Calculated properties

We ran r2SCAN+rVV10 on a Ga dangling bond back-bonded to three N atoms near the interface of SiO₂ on the polar faces of Al₀.₂₅Ga₀.₇₅N (0.6 Å into the Al0.25Ga0.75N from interface 1, the metal face, (0001), of Al0.25Ga0.75N against SiO2, total charge 0, reaction: among the atoms of Ga• + H2S, a step that breaks Ga-O and S-H and forms Al-S, Ga-O and O-H) (remark: one path at one site in one model; not checked against measurements) and found that its initial-state energy relative to the isolated neutral dangling bond and gas-phase H₂S is -0.71 eV and its energy of the reaction-path end point relative to the neutral dangling bond and H₂S at infinite separation is -0.87 eV.